Calculated properties

Hf2ZrTiO8 (space group P-42m), +1.6% uniaxial strain along [100] / DFT-PBE / c-axis length 5.069 angstrom / calculated density 7.838 g/cm^3 / mean nearest-neighbor separation 2.001 angstrom / shortest bond length from Zr to its first coordination sphere 2.104 angstrom / longest center-to-vertex distance in the Zr coordination polyhedron 2.366 angstrom / mean transverse normal strain -0.461 %
SrPt2As2 (space group P4/nmm), -0.75% uniaxial strain along [100] / DFT-PBE / c-axis length 9.977 angstrom / calculated density 10.16 g/cm^3 / mean nearest-neighbor separation 2.708 angstrom / shortest bond length from As to its first coordination sphere 2.520 angstrom / longest center-to-vertex distance in the As coordination polyhedron 2.612 angstrom / mean transverse normal strain 0.281 %
Hf3Zr3TiN7 (hafnium zirconium titanium nitride) (space group I4mm), biaxially strained by -1.2% in the (100) plane / DFT-PBE / c-axis length 31.28 angstrom / calculated density 9.903 g/cm^3 / mean nearest-neighbor separation 2.205 angstrom / shortest bond length from Zr to its first coordination sphere 2.155 angstrom / longest center-to-vertex distance in the Zr coordination polyhedron 2.308 angstrom / ε⊥ (normal to the (100) plane) 0.802 %
SnGeSeTe (space group R3m), biaxially strained by +0.5% in the (11-20) plane / DFT-PBE / c-axis length 21.81 angstrom / calculated density 5.822 g/cm^3 / mean nearest-neighbor separation 2.865 angstrom / shortest bond length from Se to its first coordination sphere 2.862 angstrom / longest center-to-vertex distance in the Se coordination polyhedron 3.139 angstrom / ε⊥ (normal to the (11-20) plane) -0.246 %